Calculated properties

Compound & Space group & Method & Remark & Result \\
\hline
TaW2Si6 & C222 & OFR2 & doubtful: it includes the strain energy of another functional's geometry & formation energy per atom -0.3 eV per atom \\
rhombohedral PtTe & R$\bar{3}$m & rVV10 & - & lowest zone-centre optic mode frequency (negative when imaginary) 80.07 cm-1 \\
CaCd5 & P6/mmm & DFT-PBEsol & - & product of resistivity and electron mean free path along the c direction 13.03 10⁻¹⁶ Ω m² \\
monoclinic AuP$_{2}$ & P2$_{1}$/c & evGW0@r2SCAN & - & computed minimum vertical band gap 0.432 eV \\